Simulation summary

Compound  Case  Method  Result
first transition state in the aqueous cleavage of the Si-H bond of Si(SiH3)F2-H (a cluster model of silicon) by NH2O⁻  3 further explicit waters, etchant at 1 mol/L, associative path; at this point: Si-O forms and H transfer  B3LYP-D4/C-PCM  Si-H distance (bond to the leaving group) 1.487 Å; magnitude of the imaginary frequency 656 cm-1; Si-O distance (forming bond) 2.596 Å; angle between the forming bond and the bond to the leaving group 179 degrees
gas-phase conversion of SiHCl3 to SiCl3OC(CH3)(O) via protonolysis by CH3C(O)OH with release of H2  -  ωB97X-D3(BJ)  Si-H distance (reacting bond in the first reactant) 1.47 Å; Si-H Mayer bond order (reacting bond in the first reactant) 0.94; Hirshfeld charge on the Si in the first reactant 0.35 e; H-O distance (reacting bond in the second reactant) 0.97 Å; H-O Mayer bond order (reacting bond in the second reactant) 0.95
aqueous SiH2(CH3)-H  before any attack on the bond shown by the dash  B3LYP-D4/C-PCM  Si-H distance (bond to the leaving group) 1.488 Å
TS of the ligand exchange SiH3N(CH3)2(g) + BBr3(g) → SiH2BrN(CH3)2(g) + BHBr2(g)  singlet pathway  ωB97X-D3(BJ)  Si-H distance (breaking bond) 1.92 Å; Si-H Mayer bond order (breaking bond) 0.26; B-Br distance (breaking bond) 2.06 Å; B-Br Mayer bond order (breaking bond) 0.91; Si-Br distance (forming bond) 2.63 Å; Si-Br Mayer bond order (forming bond) 0.46
first transition state in the aqueous oxidation of the Si-H bond of Si(SiH3)2(OH)-H (a cluster model of silicon) by H2O2 with HF  3 further explicit waters, etchant at 1 mol/L, its parts already together, multistep oxidation; at this point: Si-O forms and H transfer  B3LYP-D4/C-PCM  Si-H distance (bond to the leaving group) 1.491 Å; magnitude of the imaginary frequency 147 cm-1; Si-O distance (forming bond) 1.968 Å; angle between the forming bond and the bond to the leaving group 80 degrees